crystal & space group & functional & Hill shear modulus [GPa] & VRH-averaged elastic modulus E [GPa] & Voigt-Reuss-Hill Poisson ratio ν_VRH & polycrystalline P-wave velocity [km s⁻¹] & S-wave velocity of the polycrystalline material [km s⁻¹] & Debye temperature derived from elastic moduli [K] \\
\hline
Co2Nb3TaSi4 & Cm, no. 8 & PET-OMat-S (machine-learned potential) & 127.2 & 316.0 & 0.242 & 6.824 & 3.979 & 541.8 \\